DFT results

Within r2SCAN, Sr8Ag3Au2 (space group Cmmm) is found to have a spectral width of the hyperbolic regime of 0.00 eV and a mean ε2 over 800–2500 nm (interband only, no Drude term) of 29. Within r2SCAN, Y3Ir2AuIn3 (space group P-62m) is found to have a ratio of absorption cross-section to particle volume for a small sphere suspended in water at wavelengths of 400 to 700 nm of 16 μm²/μm³ and a ratio of absorption cross-section to particle volume for a small sphere suspended in water at wavelengths of 700 to 1350 nm of 5.7 μm²/μm³. Within r2SCAN, Sc6RhAl3 (space group P21/m) is found to have an average Bader charge of Sc of 1.27 e, an average Bader charge of Rh of -2.60 e and an average Bader charge of Al of -1.67 e. Within r2SCAN+rVV10, Ba5Ti2As6 (space group Pbam) is found to have a ΔE_hull of 78 meV/atom, a cohesion energy of 4.26 eV/atom and a volumetric mass density of 4.94 g/cc. Within r2SCAN, Cu3Zn (space group Pmmn) is found to have a 450 nm reflectance of 63 %, a 550 nm reflectance of 79 %, a 633 nm reflectance of 88 % and a 650 nm reflectance of 88 %. Within r2SCAN, InTaS2 (space group P-6m2) is found to have an unscreened Drude plasma frequency ħω_p of 3.79 eV, a lowest bare plasma energy over all polarisations of 2.92 eV, a lowest plasmon excitation energy of 19.82 eV, a solar-weighted absorptance of an optically thick sample of 51 %, a luminous transmittance T_lum for a 10 nm thin film of 52 % and a spectral width of the hyperbolic regime of 0.26 eV. Within r2SCAN, BiTi4S8 (space group C2) is found to have an elastic constant C11 of 130 GPa, an elastic constant C12 of 26.5 GPa, an elastic constant C13 of 28.1 GPa, an elastic constant C22 of 121 GPa, an elastic constant C23 of 30.0 GPa and an elastic constant C33 of 70.3 GPa. Within r2SCAN, NbWB (space group Cmcm) is found to have a number of 4d electrons per niobium atom in filled states of 4.2, a band center ε_4d − EF of occupied Nb states of -3.27 eV, a number of 5d electrons per tungsten atom in filled states of 4.8, a band center ε_5d − EF of occupied W states of -2.85 eV, a number of 2p electrons per boron atom in filled states of 2.5 and a band center ε_2p − EF of occupied B states of -4.50 eV. Li2CaMg10 (space group Fmmm) was studied in r2SCAN, where its plasma frequency ωp equals 5.03 eV, its Fermi velocity vF (rms) equals 6.53 ×10⁵ m/s, its ρλ equals 13.7 ×10⁻¹⁶ Ω m², its ωp,min equals 4.76 eV, its maximum Drude plasma frequency equals 5.19 eV and its best-axis ρλ equals 12.8 ×10⁻¹⁶ Ω m². CaAg3Ga2 (space group Cmmm) was studied in r2SCAN, where its real part of the relative permittivity at 633 nm equals -8.9 and its ε2 at 633 nm equals 13. Within r2SCAN, wurtz-kesterite Li2ZnGeSe4 is found to have a calculated minimum direct band gap of 2.41 eV. Measurements on Li2ZnGeSe4 (Pc) find a band gap of 2.5 eV (monoclinic, approximate value). Within r2SCAN, CuAu7Al2 (space group I4/mmm) is found to have an average QTAIM atomic volume of Cu of 11.9 Å^3, an average QTAIM atomic volume of Au of 21.7 Å^3 and an average QTAIM atomic volume of Al of 5.5 Å^3. Co3Pt (space group I4/mmm) was studied in r2SCAN, where its Fermi-level DOS including spin-orbit effects equals 0.84 per eV per atom and its cohesive energy with SOC equals 4.82 eV/atom. Li6Br5Cl (space group C2/m) was studied in r2SCAN shifted to the HSE06 gap, where its refractive index n (λ → ∞) equals 1.80, its high-frequency dielectric constant ε∞ equals 3.25, its index of refraction at 589 nm equals 1.83, its optical birefringence (λ → ∞) equals 0.000, its birefringence at 589 nm equals 0.000 and its V-number equals 39. Sc2InSn (space group P4/mmm) was studied in r2SCAN, where its absolute value of the spin moment μS at the Sc site (SOC included) equals 0.50 Bohr magnetons. Sr4Pt2Ga3 (space group C2/m) was studied in r2SCAN, where its Fermi-level DOS including spin-orbit effects equals 0.39 per eV per atom. Within r2SCAN+rVV10, Tl3Cr2PuSe6 (space group C2/m) is found to have a Fermi-level DOS including spin-orbit effects of 0.36 per eV per atom. Within r2SCAN, Hf3Ru (space group Immm) is found to have a 450 nm reflectance of 52 %, a 550 nm reflectance of 54 %, a 633 nm reflectance of 55 % and a 650 nm reflectance of 55 %. Within HSE06, ordered Mg0.5Cd0.5Br2 (space group C2/m) is found to have a calculated minimum direct band gap of 4.48 eV and a calculated band gap including spin-orbit coupling of 4.26 eV. Within r2SCAN+rVV10, RbPuSn2F8 (space group P2/m) is found to have an effective mass of electrons of 29.00 m_0. Within r2SCAN, Ba2NF (space group R3m) is found to have an average Bader charge of Ba of 1.36 e, an average Bader charge of N of -1.83 e and an average Bader charge of F of -0.90 e. CoNi3Si4 (space group Pm) was studied in r2SCAN (remark: metallic, and in good metals electrons carry most of the heat), where its B/G equals 2.08, its longitudinal wave velocity equals 7.15 km s⁻¹, its vt equals 3.87 km s⁻¹, its average speed of sound equals 4.32 km s⁻¹, its TD equals 565 K and its minimum lattice thermal conductivity equals 1.6 W/(m K). Sr4RhAg3 (space group Pmm2) was studied in r2SCAN, where its luminous transmittance T_lum for a 10 nm thin film equals 37 %, its spectral width of the hyperbolic regime equals 0.00 eV and its mean ε2 over 800–2500 nm (interband only, no Drude term) equals 24. FrBiTe2 (space group R-3m) was studied in r2SCAN+rVV10, where its conduction-band effective mass parallel to the ab plane equals 0.13 m_0 and its electron mass parallel to the c-axis equals 0.96 m_0. Hf2CoIr (space group P4/mmm) was studied in r2SCAN, where its on-site magnetic moment m_Ir equals 0.17 Bohr magnetons. Within r2SCAN+U+rVV10, CaMnInCl5 (space group C2/c) is found to have a largest sphere-integrated spin magnetisation of 4.35 Bohr magnetons. ReTc2N (space group P-6m2) was studied in r2SCAN, where its mean ε2 over 800–2500 nm (interband only, no Drude term) equals 21. CaAgAu2 (space group P4/mmm) was studied in r2SCAN, where its Fermi-level DOS including spin-orbit effects equals 0.28 per eV per atom. Pd13Au3 (space group Amm2) was studied in r2SCAN, where its average QTAIM atomic volume of Pd equals 15.1 Å^3 and its average QTAIM atomic volume of Au equals 17.0 Å^3. Within r2SCAN, LiSr2GeH (space group P21/m) is found to have an effective mass of electrons of 0.78 m_0. Within r2SCAN, NdCu3Ru4O12 (space group Im-3) is found to have a Curie–Weiss temperature excluding 4f moments of 236 K. KScGeBr6 (space group P-31c) was studied in r2SCAN+rVV10, where its average QTAIM atomic volume of K equals 21.9 Å^3, its average QTAIM atomic volume of Sc equals 10.4 Å^3, its average QTAIM atomic volume of Ge equals 17.3 Å^3 and its average QTAIM atomic volume of Br equals 40.1 Å^3.